monoclinic HfO₂ [#14], Cu on the Hf site, charge 0, spin 1/2, about C1 symmetry, nucleus: Hf with 7 O at 2.06 to 2.16 Å, 2.06 Å from the atom with the most spin by DD-PBE0 on HSE06 geometries (remark: a lower, rearranged state exists) => Voronoi atomic spin population ρ -0.017 electrons
a-Si₃N₄ with 4.3 NH₂/nm² and 4.3 NH/nm², B2H6 adsorbed, A = 1.16 nm² per cell by r²SCAN+rVV10 (remark: one patch of a glass that a learned potential made; the slab has a lower form) => shortest H–N distance between the molecule and the surface (H in the molecule, N in the surface) 2.44 Å, Bader net charge of the adsorbate -0.03 e
substitutional F on the O site in amorphous In-Zn-O (In:Zn = 1:5), n-type limit (E_F at the CBM), chemical potentials set by ½F₂ and ½O₂, original first shell of the O site: Zn at 1.98 Å, In at 2.09 and 2.10 Å by HSE06 (remark: a learned potential made the glass; not checked against measurements; one site in one model; in a larger cell the conduction band may take its electrons; includes a lasting rearrangement of the glass) => ΔE_f (charge -1) -0.60 eV
InGaZnO₄ (amorphous, quench rate = 3 K/ps), Zn atom (with a share of the trapped electrons; neighbours O at 1.97, 2.04 and 2.16 Å; nearest metal Ga at 2.49 Å; 1.88 Å from the defect) at an O vacancy (charge 0; the missing O was bonded to 1 In, 1 Ga and 2 Zn; nearest metals Ga at 1.6 Å, Zn at 1.9 Å, Zn at 2.5 Å, In at 2.5 Å and Ga at 3.5 Å) by HSE06 ΔSCF on r²SCAN geometries (remark: not checked against measurements; a learned potential made the glass) => ΔE_B(Zn 2p) with respect to the pristine-film Zn average -0.49 eV
Ce:Hf₀.₅Zr₀.₅O₂ in the antipolar Pbca phase, 6.25 cation% Ce, in-plane lattice fixed to the polar phase's (111) plane at -1% biaxial strain, most stable orientation of this phase, one Hf₁₅Zr₁₅Ce₂O₆₄ special quasirandom structure by r2SCAN (remark: not checked against measurements) => total energy relative to the ferroelectric orthorhombic (Pca2_1) film -9.7 meV per formula unit
the gas-phase reaction HfBr2 → HfBr + Br by a collision-limit estimate on r²SCAN-D4//PBE0-D3(BJ) (remark: not checked against measurements; spin-orbit coupling is treated only roughly; the program warned about an electronic state) => maximum possible log10 k∞ at 200 °C, k∞ in s⁻¹ -35.3, maximum possible log10 k∞ at 300 °C, k∞ in s⁻¹ -26.3, maximum possible log10 k∞ at 400 °C, k∞ in s⁻¹ -20.0
amorphous TiO2 with 4.1 OH per nm², reaction O-H* + HfCl4 → O-HfCl3* + HCl at a full inhibitor layer of pyridine (bound by pyridine + H* → C5H6N*; 1.4 per nm²), 1.46 nm² cell, gas at 10 Pa by transition-state theory on ωB97M-V//r²SCAN+rVV10 (remark: not checked against measurements; from a constrained structure, not a true saddle; includes a rearrangement of the surface; one patch of a glass that a learned potential made; the reference layer relaxed to a lower form; with estimated vibrations) => activation energy for reaction out of the adsorbed state from the Arrhenius equation at 250 °C 0.57 eV, decadic logarithm of the rate coefficient in s⁻¹ for reaction out of the adsorbed state at 250 °C 7.6, decadic logarithm of the reaction probability per incident molecule at 250 °C 0.0
the gas-phase dissociative ionization e⁻ + SnClBr3 → SnBr3⁺ + Cl + 2 e⁻ by CCSD(T)//ωB97X-D3(BJ) (remark: not checked against measurements) => 0 K thermochemical threshold energy 11.72 eV
the gas-phase reaction Al(acac)I2 → Al(CH3C(O)CHC(CH2)O)I + HI, acac: acetylacetonate by RPBE//PBE0-D3(BJ) (remark: not checked against measurements) => Δ_rH(298 K) 247.5 kJ mol⁻¹
single Cs atom on freestanding pristine monolayer GaS, activated state for permeation through the membrane by r²SCAN+rVV10 => distortion energy of the sheet 7.27 eV
bare α-Al2O3(0001), C atom (bonded to 3 H and C; 2.7 Å above the adsorbate-free surface's top heavy atom) of intact adsorbed Ru(EtCp)2, coverage 0.73 per nm² by r²SCAN ΔSCF on r²SCAN+rVV10 geometries (remark: its lab check passed, but had no case like this) => C 1s binding energy (referenced to the vacuum level of the adsorbate-free surface, calibrated to one measured line) 290.68 eV
detachment of CH₃C(CH)C(CH₂)CH₃ from the Ru adatom of Ru(CH₃C(CH)C(CH₂)CH₃)* on Ru(10-11), with CH₃C(CH)C(CH₂)CH₃ remaining on the surface by rev-vdW-DF2 => Ru-C bond length in the transition state (breaking bond) 2.18 Å, ν‡ (magnitude of the imaginary frequency, fixed slab) 49 cm⁻¹, q_Bader(ads) at the TS -0.56 e, change in forward activation energy on including zero-point energy -0.04 eV
amorphous indium gallium zinc oxide (In:Ga:Zn = 5:1:6 in atomic ratio) with interstitial oxygen, Fermi level at the CBM, chemical potential set by ½O₂, site forming a peroxide-type O–O dimer in the 0 charge state, one atom with bond lengths of 2.04 Å to Zn and 2.22 Å to In, the other 2.36, 2.44 and 2.47 Å to In by DD-PBE0 (remark: a learned potential made the glass; not checked against measurements, and a related check on crystals missed; a single hole may be bound too weakly; one site in one model; includes a lasting rearrangement of the glass) => ΔE_f (charge -1) 0.21 eV
gaseous ZnMe(CF3)⁺, doublet, cation of: methyl(trifluoromethyl)zinc by ωB97X-D3(BJ) => ZPE 1.332 eV
Si(100)-(2×1), with one H on each dimer atom, band of the antisymmetric C-H stretch of CH3 bonded to C (2 modes per cell) at the reacting site after the step Si-H* + Si(nPr)Cl3 → Si-Si(nPr)Cl2* + HCl, 1.2 nm² cell by PBEsol (remark: the product may have lower forms) => intensity-weighted ⟨ν̃_harm⟩ 3020 cm⁻¹
Br in place of one Si atom 0.4 Å below the Si-terminated ZrSi2(021) surface, axes c < a < b by BEEF-vdW on rescaled rev-vdW-DF2 geometries (remark: the same calculation in rev-vdW-DF2 missed its lab check on pure metals) => energy to replace one silicon atom with bromine, referred to gaseous HBr less half a molecule of H₂ and to solid silicon -1.28 eV, energy of the impurity at this site relative to the same kind of site 5.3 Å deep (negative means more stable here) -3.25 eV